{"compound": "InGa4P2As3", "space_group": "R3m", "system": "at 1 GPa", "method": "DD-r2SCANH", "computed direct band gap [eV]": 1.552}
{"compound": "Sr4AsBiO", "space_group": "I4mm", "method": "LDA", "remark": "doubtful", "long-wavelength index of refraction (isotropic average)": 3.134}
{"compound": "InAl4P2Sb3", "space_group": "R3m", "system": "on the lattice of InAl4P2As3", "method": "r2SCAN", "mean NN distance [Å]": 2.412, "average nearest-neighbor distance at the 4-coordinate Sb site [Å]": 2.538}
{"compound": "Cs3RbPd2Te4", "space_group": "C2", "system": "at 2 GPa", "method": "revPBE0", "computed direct band gap [eV]": 2.203}
{"compound": "potassium fluoroselenite", "space_group": "P2_1/m", "method": "LDA", "remark": "doubtful: it includes the strain energy of another functional's geometry", "ΔHf [eV atom⁻¹]": -1.78}
{"compound": "GaAl2As3", "space_group": "I-4m2", "system": "under uniaxial strain of +2% in the [001] direction", "method": "PBEsol", "mean atomic volume [Å³ per atom]": 23.0}
{"compound": "Hg4SSeTe2", "space_group": "I-42m", "system": "-2.4% uniaxial strain along [110]", "method": "PET-OMat-S+D3(BJ) (machine-learned potential)", "mean atomic volume [Å³ per atom]": 31.1}
{"compound": "AgAuC2N2S2", "space_group": "Pmn21", "method": "HISS", "remark": "doubtful: the cell and its end members may not have kept one structure", "energy of mixing ΔE_mix (reference states: AgCNS and AuCNS, both in space group Pnnm) [meV/atom]": 8.256}
{"compound": "Cd4Mg2STe5", "space_group": "P3m1", "method": "r2SCAN-L", "mean atomic volume [Å³ per atom]": 32.8}
{"compound": "VRh", "space_group": "Cmmm", "system": "under uniaxial strain of -0.8% in the [001] direction", "method": "HSE06", "computed band gap [eV]": 0.00}
{"compound": "Bi3SbSe2Te4", "space_group": "R3m", "system": "under uniaxial strain of +1.5% in the [1-100] direction", "method": "PET-OMat-S+D3(BJ) (machine-learned potential)", "energy relative to the unstrained structure [meV/atom]": 0.799, "uniaxial stress σ (positive in tension) [GPa]": 0.564}
{"compound": "Zn2SCl2", "space_group": "P-3m1", "method": "optB88-vdW", "remark": "without LO-TO splitting", "top zone-centre optical mode [1/cm]": 277}